Simulation summary

Ce2HfO5 (space group C2/c) was studied in DFT (r2SCAN), where its energy of formation equals -3.72 eV per atom.

Within DFT (r2SCAN), Li4WO5 (space group C2/c, #15) is found to have a net moment of 0.00 μB per atom.